Q: What does HISS give for Hf5Co4Zn [P4/mmm]?
A: The calculated band gap is 0.00 eV.

Q: What does HSE06 hybrid DFT give for the (001) surface of VAlF5 [Immm] (3.8 Å film)?
A: The mean distance to the nearest neighbour is 1.841 Å, the distance between the film's outermost nuclei is 3.388 Å and the shortest distance between two atoms is 1.694 Å.